DFT results

Compound  Symmetry  System  Functional  Remark  Result  expt.
Ge2STe  Cm  +1.5% biaxial strain in the (100) plane, other dimensions held  PBEsol  -  strain energy E_s 4.054 meV per atom; half-trace of the in-plane stress tensor (compression negative) 1.861 GPa  -
AlIn₃Sb₄  R3m  -  PET-OMAD-S (machine-learned potential)  -  mean atomic volume 33.1 Å³ per atom  -
IrRuSrAs₂  I4̄m2  -  WC  -  calculated energy gap 0.00 eV  -
CaAg₄As₂  R3̄m  cell parameters taken from Ag₄CaSb₂  LDA  -  N(E) within ~0.2 eV of E_F 0.117 states/eV per atom  -
SrCa3S4  Cmmm  -  PBEsol  -  bulk modulus B_0 59 GPa  -
Al₃RhCu₂  Cmmm  -  PBEsol  without LO-TO splitting  maximum zone-center phonon frequency (no LO-TO splitting) 340 1/cm  -
ZnPtGe₄N₄  P4₂/mcm  -  HSE06  -  formation energy from the elements 0.97 eV atom⁻¹  -
Sr2CuO4  I4/mmm  -  r2SCAN  without LO-TO splitting  maximum zone-center phonon frequency (no LO-TO splitting) 554 1/cm  -
Na₂KSb  Fm3̄m  under biaxial strain of +0.8% in the (001) plane  HSE06@PBE  -  calculated lowest direct band-gap energy E_dir 1.389 eV  Na2KSb (cubic, Fm-3m): band gap 1.0 eV (p-type photocathode)
Cu₂TeI₆  R3̄  -  PET-OMat-S+D3(BJ) (machine-learned potential)  -  mean atomic volume 33.8 Å³ per atom  -
cubic cadmium peroxide  Pa3̄  under biaxial strain of -1.2% in the (110) plane  HSE06  -  mean atomic volume 12.4 Å³ per atom  -
MgTi2Cu3  P4/mmm  -  PBEsol  -  elastic constant C13 98.25 GPa; elastic constant C33 143.4 GPa; elastic constant C44 68.54 GPa; maximum site-projected spin moment 0.416 μ_B; Voigt-Reuss-Hill Poisson ratio ν_VRH 0.331; longitudinal sound speed in the polycrystalline material 5.291 km/s  -